{"formula": "huebnerite MnWO4", "measured": "size of the birefringence 0.13 (hübnerite, single crystal, at 589 nm), refractive index 2.22 (huebnerite, at 589 nm)", "xc": "HSE06, on the structure from r²SCAN+U+rVV10, of the electrons alone, at long wavelengths", "optical anisotropy Δn": 0.147, "refractive index": 2.193}
{"formula": "Sr4CaO5", "sg": "R-3m", "xc": "PBE0", "static dielectric constant ε0": 16.9}
{"formula": "Sc5Bi2", "sg": "Pnma", "xc": "PBEsol", "B0 [GPa]": 61}
{"formula": "ScInS3", "sg": "Fddd", "xc": "r²SCAN", "cell volume per atom [Å³/atom]": 22.4}
{"formula": "Y4ZnGa3", "sg": "Pmm2", "xc": "Meep, on r²SCAN", "polarization extinction ratio (PER) of the wire grid at 365 nm [dB]": 18.6, "optical transmission through the wire-grid polarizer (WGP) at 365 nm [%]": 65}
{"formula": "LiPd6Te", "sg": "I4/mmm", "xc": "phonons alone in r²SCAN, at 300 K", "electron MFP at room temperature from r²SCAN [nm]": 12.2}
{"formula": "Sn(OH)Br", "sg": "C2/m", "xc": "r²SCAN+rVV10", "highest zone-centre vibrational wavenumber excluding the longitudinal-optical (LO) shift [cm^-1]": 3662, "wavenumber of the most intense Raman band in the 120–400 cm⁻¹ region [cm^-1]": 164, "differential Raman cross-section per unit volume of the most intense peak between 120 and 400 cm⁻¹ [10⁻⁹ per cm and steradian]": 354.7, "peak area of the strongest Raman mode in the 120–400 cm⁻¹ region normalized to the area of the entire spectrum [%]": 6, "total Raman scattering efficiency in the 120–400 cm⁻¹ range (excluding LO modes) [10⁻⁹ per cm and steradian]": 530.5}
{"formula": "Pm2Ag", "sg": "P4/mmm", "case": "(103) surface", "xc": "r²SCAN", "vacuum work function [eV]": 3.18}